HSE predicts that the (001) surface of Pd5Se4 (space group P21/c) (10.8 Å film) has a computed electronic band gap of 0.00 eV. r2SCAN+rVV10 predicts that MnS2 (space group No. 164) has a total magnetic moment per atom of 1.00 Bohr magnetons per atom.